Simulation summary

compound; space group; theory; result
Hf2TiPt; #123; r2SCAN meta-GGA; states at the Fermi level 0.57 per eV per atom
Rb2Ti3O7; P21/m; r2SCAN meta-GGA; "mean Bader basin volume (Rb) 24.1 Å³; mean Bader basin volume (Ti) 7.1 Å³; mean Bader basin volume (O) 14.1 Å³"
Ba2Au3SnGe4; P-4m2; r2SCAN meta-GGA; "plasma frequency 3.43 eV; rms Fermi velocity 5.50 ×10⁵ m/s; resistivity times mean free path 24.6 ×10⁻¹⁶ Ω m²; lowest plasma frequency 1.89 eV; highest plasma frequency 3.98 eV; resistivity times mean free path along best axis 18.8 ×10⁻¹⁶ Ω m²"
LaTc2Si2B; #123; r2SCAN meta-GGA; "wavelength (dip in reflectance) 440 nm; reflectance (dip in reflectance) 36 %"
C14H28MnN2O12S2; P-1; r2SCAN+rVV10; mean electron mass 2.60 electron masses
OsBeSi; I4mm; r2SCAN meta-GGA; "electron density of states mass 1.4 m_e; effective density of conduction states at 300 K 4.1e+19 per cm³; distance to the next conduction band 2.27 eV; hole mass 0.31 m_e; hole density of states mass 0.86 m_e; effective density of valence states at 300 K 2e+19 per cm³"
IrPd5; Cmmm; r2SCAN meta-GGA; "interband ε2 (3 eV) 11; interband ε2 (5 eV) 4.4"
Cs2TlPaS4; P2/m; r2SCAN+rVV10; "shear modulus 18.0 GPa; Young's modulus 45.8 GPa; Poisson ratio 0.27; density 5.39 g/cm³; hydrostatic bulk modulus 33.2 GPa; universal anisotropy index 0.60"
Ca2YZrAs4; #10; r2SCAN meta-GGA; "unscreened plasma energy of free electrons 2.87 eV; least unscreened plasma energy over polarisations 2.31 eV; lowest plasmon 16.10 eV; sunlight absorbed by an opaque piece 61 %; daylight through a 10 nm film 44 %; width of hyperbolic range 0.00 eV"
MgHgSnS4; Imma; r2SCAN meta-GGA; volume 22.4 Å³ per atom
RuIn2; #123; r2SCAN meta-GGA; "interband ε2 (0.5 eV) 15; interband ε2 (0.75 eV) 7.4; interband ε2 (1 eV) 4.4; interband ε2 (1.25 eV) 4.2; interband ε2 (1.5 eV) 5.1; interband ε2 (2 eV) 5.5"
Ba2AgSbO6; I4/m; r2SCAN meta-GGA; "hole mass (in the ab plane) 3.7 m_e; hole mass (along c) 3.1 m_e"
Ru4AgGa5; #123; r2SCAN meta-GGA; volume 14.1 Å³ per atom
CaHf4Rh5; #123; r2SCAN meta-GGA; "permittivity at 633 nm (ε1) -2.9; permittivity at 633 nm (ε2) 11"
Ca3Pd7Ge4; #12; r2SCAN meta-GGA; "absorption of a small sphere in water (400 to 700 nm) 22 μm²/μm³; absorption of a small sphere in water (700 to 1350 nm) 5.6 μm²/μm³"
Mg14GaSb; #187; r2SCAN meta-GGA; states at the Fermi level 0.35 per eV per atom